borosilicate glass (BSG) with 4 B atoms per 15 Si atoms (Si30B8O72 cell), reaction Si-O + H2O → Si-OH + H-O of one molecule with one Si-O bond, one bond chosen as representative, 1.62 Å long, coordination 4 O at the attacked Si and 2 Si at the leaving O, angle at that O 136° / rev-vdW-DF2 on r2SCAN+rVV10 geometries (remark: not checked against measurements; the glass is a bond-switching model) / energy of the molecule beside the bond before it reacts (relative to the free gas and the empty glass) 0.13 eV